Simulation summary

compound; space group; system; method; remark; result; measured
Al3As4In4P3; #8; Zn_In (site 3 of 4), on 1 of 12 sublattice sites; r²SCAN+rVV10; -; "calculated largest spacing between adjacent energy levels near the Fermi level 1.105 eV; calculated occupied-unoccupied gap 0.000 eV"; -
HfO8Sn3; #8; -; r²SCAN50; -; "calculated largest spacing between adjacent energy levels near the Fermi level 7.903 eV; calculated occupied-unoccupied gap 7.903 eV"; -
AuO24Y15; #148; -; PBE0; -; "calculated largest spacing between adjacent energy levels near the Fermi level 3.027 eV; calculated occupied-unoccupied gap 3.027 eV; highest spin moment of any atom 0.926 μ_B"; -
La2NbO5; I4/m; neutral O vacancy (next to 1 Nb), 32-atom cell; DD-r²SCANH; doubtful: the moment doesn't fit the electron count, so bands are partly filled on this k-mesh; "calculated largest spacing between adjacent energy levels near the Fermi level 0.404 eV; calculated occupied-unoccupied gap 0.000 eV; net spin magnetic moment per cell 1 μ_B; highest spin moment of any atom 0.127 μ_B"; -
Ge5Si2; Cm; neutral Ge vacancy (site 7 of 10), 42-atom cell; HSE06 hybrid DFT; doubtful: the moment doesn't fit the electron count, so bands are partly filled on this k-mesh; "calculated largest spacing between adjacent energy levels near the Fermi level 0.207 eV; calculated occupied-unoccupied gap 0.000 eV; net spin magnetic moment per cell 1 μ_B; highest spin moment of any atom 0.174 μ_B"; -
F7FeNa2Ni; #74; Co_Ni, on 1 of 4 sublattice sites; HSE06 hybrid DFT; "not the ground state; doubtful"; calculated largest spacing between adjacent energy levels near the Fermi level 2.412 eV; -
MgNaSb; #129; -; HSE06 hybrid DFT; -; "calculated largest spacing between adjacent energy levels near the Fermi level 1.585 eV; calculated occupied-unoccupied gap 1.585 eV"; -
rubidium magnesium chloride; #221; -; DD-RSH-CAM; -; "calculated largest spacing between adjacent energy levels near the Fermi level 7.776 eV; calculated occupied-unoccupied gap 7.776 eV"; -
ordered Rb0.8K0.2I; #71; neutral V_I (site 3 of 3), supercell of 30 atoms; HSE06 hybrid DFT; -; "calculated largest spacing between adjacent energy levels near the Fermi level 3.769 eV; calculated occupied-unoccupied gap 0.352 eV; net spin magnetic moment per cell 1 μ_B; highest spin moment of any atom 0.025 μ_B"; -
ordered Hg0.5Zn0.5Te; #33; neutral Zn_Hg, supercell of 32 atoms; HSE06 hybrid DFT; -; "calculated largest spacing between adjacent energy levels near the Fermi level 1.090 eV; calculated occupied-unoccupied gap 1.090 eV"; -
GeSi6; I41/amd; As substituting for Si (site 2 of 3), 1.67% As; HSE06 hybrid DFT; -; "calculated largest spacing between adjacent energy levels near the Fermi level 0.954 eV; calculated occupied-unoccupied gap 0.000 eV"; -
Mg4RbSb3; #123; neutral V_Mg, supercell of 32 atoms; DFT (PBEsol); -; "calculated largest spacing between adjacent energy levels near the Fermi level 0.690 eV; calculated occupied-unoccupied gap 0.000 eV"; -
SrSnP2O8; C2/m; -; HSE06 hybrid DFT; -; "calculated largest spacing between adjacent energy levels near the Fermi level 5.763 eV; calculated occupied-unoccupied gap 5.763 eV"; SrSnP2O8 (phase not stated): optical gap = 3.76 eV (UV absorption edge, UV-Vis absorption)
chalcopyrite silver gallium selenide; -; -; HSE06 hybrid DFT; -; "calculated largest spacing between adjacent energy levels near the Fermi level 1.418 eV; calculated occupied-unoccupied gap 1.418 eV"; band gap = 1.83 eV (chalcopyrite, 300 K)
ordered Mg0.2Hg0.8Te; #8; neutral V_Te (site 2 of 5), supercell of 30 atoms; TASK; -; "calculated largest spacing between adjacent energy levels near the Fermi level 1.061 eV; calculated occupied-unoccupied gap 1.061 eV"; -
CoMg2O6W; #146; neutral Li_i, supercell of 40 atoms; HSE03; -; "calculated largest spacing between adjacent energy levels near the Fermi level 2.747 eV; calculated occupied-unoccupied gap 0.131 eV; net spin magnetic moment per cell 11 μ_B; highest spin moment of any atom 2.649 μ_B"; -
CdZn3Te4; R3m; neutral Cu interstitial, 32-atom cell; HSE06 hybrid DFT; -; "calculated largest spacing between adjacent energy levels near the Fermi level 1.599 eV; calculated occupied-unoccupied gap 0.000 eV"; -
anti-Ruddlesden–Popper Bi2Ca4O; -; As_Bi, on 1 of 10 sublattice sites; PBE0; -; "calculated largest spacing between adjacent energy levels near the Fermi level 2.119 eV; calculated occupied-unoccupied gap 2.119 eV"; -
tungsten trioxide; #113; Au_W, on 1 of 8 sublattice sites; DD-r²SCANH; doubtful; "calculated largest spacing between adjacent energy levels near the Fermi level 1.407 eV; net spin magnetic moment per cell 0.500 μ_B; highest spin moment of any atom 0.104 μ_B"; undoped WO3 (P21/c): band gap = 2.75 eV (crystalline)
AgAl2AuO4; #187; Cd_Al, on 1 of 8 sublattice sites; B1WC; -; "calculated largest spacing between adjacent energy levels near the Fermi level 1.479 eV; calculated occupied-unoccupied gap 0.000 eV"; -
Mg4Ac8Ni4O23N; P4mm; -; r²SCAN+rVV10; -; calculated largest spacing between adjacent energy levels near the Fermi level 0.686 eV; -
Sc3In3TiSe8; R-3m; Cd substituting for In, 1 in 6; HSE06 hybrid DFT; doubtful: the moment doesn't fit the electron count, so bands are partly filled on this k-mesh; "calculated largest spacing between adjacent energy levels near the Fermi level 0.520 eV; calculated occupied-unoccupied gap 0.000 eV; net spin magnetic moment per cell 1.25 μ_B; highest spin moment of any atom 0.719 μ_B"; -
ordered AlAs0.8Sb0.2; #8; -; HSE06 hybrid DFT; -; "calculated largest spacing between adjacent energy levels near the Fermi level 1.687 eV; calculated occupied-unoccupied gap 1.687 eV"; -
Al3As3Ga4P4; #44; -; r²SCAN+rVV10; -; "calculated largest spacing between adjacent energy levels near the Fermi level 1.460 eV; calculated occupied-unoccupied gap 1.460 eV"; -
Al7As5P2; #44; neutral V_As (site 3 of 3), supercell of 28 atoms; rMS-RPBEl; -; "calculated largest spacing between adjacent energy levels near the Fermi level 0.659 eV; calculated occupied-unoccupied gap 0.218 eV"; -
In2Al2PSb3; P1; -; HSE06 hybrid DFT; -; "calculated largest spacing between adjacent energy levels near the Fermi level 0.855 eV; calculated occupied-unoccupied gap 0.855 eV"; -
magnesium cyanamide; #166; Ca_Mg, on 1 of 16 sublattice sites; rev-vdW-DF2; -; "calculated largest spacing between adjacent energy levels near the Fermi level 3.742 eV; calculated occupied-unoccupied gap 3.742 eV"; -
ReSeTe; -; Sb_Se (site 1 of 2) in a sheet, on 1 of 12 sublattice sites; HSE06 hybrid DFT; -; "calculated largest spacing between adjacent energy levels near the Fermi level 1.254 eV; calculated occupied-unoccupied gap 0.000 eV"; -
Cl6Fr2NaTl; #225; Br_Cl, 16.7% Br-doped; r2SCAN meta-GGA; doubtful; calculated largest spacing between adjacent energy levels near the Fermi level 3.093 eV; -
wurtzite ZnS; P63mc; W substituting for Zn, 1 in 18; GW (G₀W₀@HSE06); -; "calculated largest spacing between adjacent energy levels near the Fermi level 2.657 eV; calculated occupied-unoccupied gap 1.046 eV"; undoped ZnS (2H, P63mc): band gap = 3.91 eV (2 K, gap at Gamma)
AsGa6In2P7; #8; -; HSE06 hybrid DFT; -; "calculated largest spacing between adjacent energy levels near the Fermi level 1.820 eV; calculated occupied-unoccupied gap 1.820 eV"; -
Ba2HO6Os; #8; K_Ba, on 1 of 10 sublattice sites; DFT (PBEsol); "not the ground state; doubtful: the moment doesn't fit the electron count, so bands are partly filled on this k-mesh"; "calculated largest spacing between adjacent energy levels near the Fermi level 1.300 eV; calculated occupied-unoccupied gap 0.000 eV"; -